First-principles data

amorphous SiO2 with 4.1 OH per nm², band of the antisymmetric Si-O stretch of O bonded to two Si (mixed with the Si-O stretch of OH bonded to Si; bend of OH bonded to Si; the lower in wavenumber of 2 such; 2 modes per cell) at the reacting site after the step O-H* + O-Si(nPr)Cl2* → (O)2Si(nPr)Cl* + HCl (earlier: Si(nPr)Cl3 binds at O-H and loses Cl as HCl), 1.5 nm² cell by r2SCAN+rVV10 (remark: not checked against measurements; one small patch, and a learned potential made the glass; the product may have lower forms) → infrared intensity (per cell, field normal to the surface) 58 km/mol